Calculated properties

Compound  Case  Method  Remark  Electron-impact ionization rate coefficient (Maxwellian electrons, kT = 2 eV) [m³/s]  Electron-impact ionization rate coefficient (Maxwellian electrons, kT = 3 eV) [m³/s]  Electron-impact ionization rate coefficient (Maxwellian electrons, kT = 5 eV) [m³/s]  Electron-impact ionization rate coefficient (Maxwellian electrons, kT = 10 eV) [m³/s]
gaseous LaCl3(OH2)  name: aquatrichlorolanthanum  binary-encounter-Bethe (BEB) theory on Hartree-Fock orbitals with an ωB97M-V threshold  not checked against measurements; Hartree-Fock's electronic state may differ from DFT's  3.6e-16  3.4e-15  2.3e-14  1.2e-13
gaseous As(vinyl)3  name: trivinylarsine  binary-encounter-Bethe (BEB) theory on Hartree-Fock orbitals with an ωB97M-V threshold  not checked against measurements  7.2e-16  5e-15  2.9e-14  1.4e-13